Simulation summary

gaseous Ti(NEtMe), name: (ethylmethylamido)titanium
functional: ωB97M-V//ωB97X-D3(BJ)
remark: a ground state's spin is unsure
GS spin multiplicity: 4